crystal & space group & case & functional & result \\
\hline
tetragonal F2 K4 Se2 Sr1 & P4/mmm, #123 & antimony at the selenium position (4-fold site), 12.5% Sb & B3LYP & calculated ε(lowest unoccupied) − ε(highest occupied) 1.577 eV; total magnetization of the cell 1 Bohr magnetons; largest on-site spin moment 0.309 Bohr magnetons \\
monoclinic Nb2 P3 Ta1 & C2, #5 & molybdenum at the niobium position (site 1 of 3), 8.33% Mo & DFT-PBE & calculated ε(lowest unoccupied) − ε(highest occupied) 0.000 eV \\